Calculated properties

## GaIn3As3P with +0.5% applied strain
HSE with spin-orbit coupling, exact exchange interpolated by composition results
height of the lowest X or L valley: 0.547 eV

## TlAcTe2 (Fm-3m)
r²SCAN+rVV10 results
volume: 33.1 Å³ per atom

## NaErSe2 (R-3m)
r2SCAN results
density: 5.78 g/cm³
energy above competing phases: -147 meV/atom

## CaMgSi (P4/nmm), (001) surface
r2SCAN results
ionization potential: 2.16 eV